Calculated properties

1. wurtzite GaN [P63mc], Sn on Ga's site next to a vacancy of N, charge +1, spin 1/2, about C1 symmetry, nucleus: Ga with 4 N at 1.93 to 1.95 Å, 3.13 Å from the atom with the most spin: r2SCAN on HSE06 geometries ⁶⁹Ga nuclear quadrupole coupling eQV_zz/h -4.70 MHz, atomic spin population (Voronoi partitioning) 0.007 electrons
2. beta-Ga2O3, lithium–nitrogen complex (Li_i–N_O), charge +1, spin 1/2, on the O site with 3 Ga at a mean 1.87 Å, about C1 symmetry, nucleus: Ga with 5 O at 1.94 to 2.13 Å and 1 N at 1.95 Å, 1.95 Å from the atom with the most spin: PBEsol on HSE06 geometries ⁶⁹Ga nuclear quadrupole coupling eQV_zz/h -27.2 MHz, atomic spin population (Voronoi partitioning) -0.003 electrons